Calculated properties

According to optB88-vdW//rev-vdW-DF2, Rh(PF<sub>3</sub>)<sub>2</sub>(ads) → Rh(PF<sub>3</sub>)(ads) + PF<sub>3</sub>(ads) on Rh(211) (remark: the same calculation in rev-vdW-DF2 missed its lab check; the saddle is mainly another motion than the bond's breaking) has an activation barrier relative to the adsorbed reactant of 0.11 eV.
According to rev-vdW-DF2 on r2SCAN+rVV10 geometries, one CO molecule in SiO<sub>2</sub> (amorphous, ordinary density, from bond switching) (lowest-energy site in one cell, centered 3.26 Å from the nearest atom of the pristine glass, shortest contact C–O 3.13 Å) (remark: not checked against measurements; the glass is a bond-switching model) has an incorporation energy E<sub>inc</sub> (free-gas reference, negative means bound) of -0.31 eV.
According to rev-vdW-DF2 with HSE06 band edges, H<sub>O</sub> in GaInO<sub>4</sub>Zn (space group R3m) (Wyckoff 3a site with 1 Ga + 3 Zn neighbours, mean distance 1.98 Å, chemical potentials set to the elemental phases) (remark: not checked against measurements) has a defect formation energy E^f for a mid-gap Fermi level of 2.22 eV and a stable charge state q at midgap E<sub>F</sub> of 1 e.
At the HSE06 level, the (V<sub>Al</sub>–Si<sub>Al</sub>) defect complex in α-Al<sub>2</sub>O<sub>3</sub> (space group R-3c) (charge +1, spin 3/2, about C3 symmetry, nucleus: O with 4 Al at 1.85 to 2.03 Å, 2.74 Å from the atom with the most spin, mean of 3 alike) (remark: the ground state is unsure) shows a p contribution to the site's PAW-sphere spin magnetisation of 0.018 electrons.
At the rev-vdW-DF2//r2SCAN+rVV10 level, ClF<sub>3</sub>/r-TiO<sub>2</sub>(110) (clean) (0.87 intact molecules per nm²) (remark: not checked against measurements; depends on the slab's thickness; at best metastable, as a reacted form is lower in r2SCAN+rVV10) shows a binding energy to the surface (negative if bound) of -0.76 eV.
According to r2SCAN on HSE06 geometries, Nb<sub>i</sub> in Si-I (charge +2, spin 3/2, about Td symmetry, nucleus: Si with 4 Si at 2.35 to 2.36 Å, 6.1 Å from the atom with the most spin, mean of 24 alike) (remark: sensitive to the k-mesh) has a N↑ − N↓ in the atom's Voronoi cell of 0.009 electrons.
At the r²SCAN level, wurtzite AlN with Y on 41.7% of the cation sites (stress-free, one quasi-random Al28Y20N48 cell, uniform polarization reversal through the layered hexagonal structure) (remark: the same calculation in r2SCAN+rVV10 missed its lab check; real films switch at far lower fields) shows an E<sub>c</sub>,int from the path's maximum slope, forward direction of 16.6 MV/cm and a theoretical intrinsic coercivity from the steepest slope of the polarization-reversal path, backward of 20.2 MV/cm.
According to optB88-vdW//rev-vdW-DF2, CH2N adsorbed on Ru/Si-terminated CsCl-type RuSi(110) (remark: the same calculation in rev-vdW-DF2 missed its lab check) has a formation energy (gas-phase references: CH<sub>4</sub>, NH<sub>3</sub>, H<sub>2</sub>) of 1.03 eV.
At the scalar-relativistic Hartree-Fock level, the carbon–zirconium neutral-atom pair in isolation (zero of energy at infinitely separated atoms, lowest electronic state obtained) (remark: not checked against measurements) shows an interatomic potential at 0.125 Å of 11125.4 eV, an interatomic potential at 0.15 Å of 8029.0 eV, an interatomic potential at 0.2 Å of 4688.6 eV, an interatomic potential at 0.25 Å of 3046.4 eV, an interatomic potential at 0.3 Å of 2040.5 eV and an interatomic potential at 0.35 Å of 1398.3 eV.
According to LAK on r2SCAN geometries, an O atom (bonded to 3 In and 1 Zn at 1.94 to 2.24 Å) in amorphous oxide of In and Zn in the atomic ratio 2:1 (quenched structure 2, no defects) (remark: such values missed their lab check; a learned potential made the glass) has an oxygen-17 quadrupolar coupling C_Q of -1.62 MHz.
At the LAK on r2SCAN geometries level, a Ga atom (bonded to 4 O; to 5 O without the defect; 2.34 Å from the defect) at an O vacancy holding one H (charge +1; as H on metal; the missing O was bonded to 1 In and 3 Ga; nearest metals Ga at 1.6 Å, Ga at 2.3 Å, In at 2.4 Å, Ga at 2.5 Å and Ga at 3.1 Å) in amorphous oxide with a metal composition of In:Ga:Zn = 1:3:2 (remark: such values missed their lab check; a learned potential made the glass) shows a ⁷¹Ga quadrupolar coupling constant C_Q of -13.7 MHz.
According to rev-vdW-DF2//r2SCAN+rVV10, the reaction GeH3* → GeH2* + H* (decomposition of an adsorbed fragment; the group's H moves to a surface Si atom that is three or more bonds from its site, and its Ge atom bonds to a surface Si atom that is two bonds from its site) at the two atoms of one dimer (Si-GeH3 and Ge-H) on Si(001) 2×1 surface without co-adsorbates (surface supercell of 2.36 nm²) (remark: r2SCAN+rVV10 missed its lab check on barriers; a bare dimer is flat rather than buckled in some state; a lower path may exist; a spin crossing wasn't calculated; a structure isn't fully relaxed; other bonds change too; the saddle covers only part of the step) has an E<sub>a</sub> of 0.82 eV.